Task: estimate the r²SCAN result for Ga4Ti2Tb (I4/mmm).
Answer: N(E) within ~0.2 eV of EF 1.256 states/eV per atom, spin polarization P close to the Fermi level -62.97 % and largest local magnetic moment (spin contribution) 6.061 μB

Task: estimate the r²SCAN result for the (10-10) facet of CaAs (P-62m) (thickness t = 11.3 Å).
Answer: N(E) within ~0.2 eV of EF 0.235 states/eV per atom

Q: What does rMS-RPBEl give for In2Ag3Ca2 (C2/m)?
A: The N(E) within ~0.2 eV of EF is 0.494 states/eV per atom.

Task: estimate the r²SCAN+SOC result for the (100) surface of SrRuIrGa2 (I-4m2) (12.7 Å film).
Answer: N(E) within ~0.2 eV of EF 0.624 states/eV per atom

Task: estimate the GGA-PBEsol result for the (100) facet of Zn2Rh5Ti (I4/mmm) (thickness t = 9.8 Å).
Answer: N(E) within ~0.2 eV of EF 0.790 states/eV per atom

Task: estimate the r²SCAN+rVV10 result for Ag3PdLa4 (P4/mmm).
Answer: N(E) within ~0.2 eV of EF 0.963 states/eV per atom

Q: What does r²SCAN give for the (101) facet of Ca5Sr4Ba4 (I4/m) (thickness t = 5.5 Å)?
A: The N(E) within ~0.2 eV of EF is 1.522 states/eV per atom.

Task: estimate the GGA-PBEsol result for SnAuTm (F-43m).
Answer: N(E) within ~0.2 eV of EF 3.284 states/eV per atom, Fermi-surface average of vF 0.763 10⁵ m/s, spin polarization P close to the Fermi level -87.74 % and largest local magnetic moment (spin contribution) 1.442 μB

Q: What does GGA-PBEsol give for the (110) facet of AgAuSr (Pnma) (thickness t = 6.0 Å)?
A: The N(E) within ~0.2 eV of EF is 0.304 states/eV per atom.

Task: estimate the SOGGA result for the (110) facet of CoNbTa (Fmmm) (thickness t = 8.5 Å).
Answer: N(E) within ~0.2 eV of EF 1.127 states/eV per atom

Q: What does r²SCAN+SOC give for the (100) facet of Al2Ag2Sr (I4/mmm) (thickness t = 6.5 Å)?
A: The N(E) within ~0.2 eV of EF is 0.438 states/eV per atom.

Q: What does BEEF-vdW give for Sc7Y3 (C2/m)?
A: The N(E) within ~0.2 eV of EF is 1.936 states/eV per atom.

Task: estimate the r²SCAN result for a sheet of PtVSe3Te (Pm) (2 ML).
Answer: N(E) within ~0.2 eV of EF 0.124 states/eV per atom, spin polarization P close to the Fermi level 23.16 % and largest local magnetic moment (spin contribution) 1.367 μB

Task: estimate the GGA-PBEsol result for the (001) facet of Hf2Sb (I4/mmm) (thickness t = 14.2 Å).
Answer: N(E) within ~0.2 eV of EF 1.189 states/eV per atom

Task: estimate the BEEF-vdW result for the (0001) facet of In2ZnIr (P63/mmc) (thickness t = 8.6 Å).
Answer: N(E) within ~0.2 eV of EF 0.500 states/eV per atom

Q: What does mBEEF give for the (101) facet of Cu4MgCa2 (I4/mcm) (thickness t = 15.0 Å)?
A: The N(E) within ~0.2 eV of EF is 0.439 states/eV per atom.